Computed values

Calculations on O on N's site next to Sc on Al's site in wurtzite AlN (space group P63mc) (charge 0, spin 1/2, about C1 symmetry, nucleus: Al with 3 N at 1.89 to 1.92 Å and 1 O at 1.96 Å, 2.94 Å from the atom with the most spin) with PBEsol on HSE06 geometries yield a quadrupole coupling eQVzz/h of ²⁷Al of 8.85 MHz and a net spin on the atom (in its Voronoi cell) of 0.170 electrons.
With DD-PBE0 on HSE06 geometries, we obtain for interstitial Rh (Rhᵢ) in sapphire (Al₂O₃) (charge +2, spin 1/2, about Ci symmetry, nucleus: Al with 6 O at 1.82 to 1.99 Å, 3.73 Å from the atom with the most spin, mean of 2 alike) a quadrupole coupling eQVzz/h of ²⁷Al of -3.97 MHz and a net spin on the atom (in its Voronoi cell) of 0.003 electrons.